DFT results

compound, case, functional, remark, result
"HfO2 with the monoclinic P21/c structure, Mg acceptors on 6.25% of the cation sublattice, O-site vacancies (3.12%) providing charge compensation", "epitaxially strained to the (001) plane of the polar phase at +2% biaxial strain, in its own lowest-energy orientation, single Hf30Mg2O62 SQS", r²SCAN+rVV10, -, Born effective charge Z* of Mg (average) 2.24 e; Born effective charge Z* of Hf (average) 5.06 e; Born effective charge Z* of O (average) -2.52 e
polar orthorhombic (Pca21) Hf0.5Zr0.5O2 with Mg on 3.12% of the cation sites and compensating vacancies on 1.56% of the O sites, "(001) film, 0% epitaxial strain, one Zr16Hf15MgO63 SQS supercell", r²SCAN+rVV10, -, Born effective charge Z* of Mg (average) 2.26 e; Born effective charge Z* of Hf (average) 5.21 e; Born effective charge Z* of Zr (average) 5.30 e; Born effective charge Z* of O (average) -2.62 e
polar orthorhombic (Pca21) HfO2 with Mg on 3.12% of the cation sites and compensating vacancies on 1.56% of the O sites, "(111) film, -2% epitaxial strain, one Hf31MgO63 SQS supercell", r²SCAN+rVV10, -, Born effective charge Z* of Mg (average) 2.25 e; Born effective charge Z* of Hf (average) 5.17 e; Born effective charge Z* of O (average) -2.58 e
"ZrO2 with the monoclinic P21/c structure, Mg acceptors on 3.12% of the cation sublattice, O-site vacancies (1.56%) providing charge compensation", "epitaxially strained to the (111) plane of the polar phase at 0% biaxial strain, in its own lowest-energy orientation, single Zr31MgO63 SQS", r²SCAN+rVV10, the monoclinic phase is strongly distorted, Born effective charge Z* of Mg (average) 2.28 e; Born effective charge Z* of Zr (average) 5.31 e; Born effective charge Z* of O (average) -2.65 e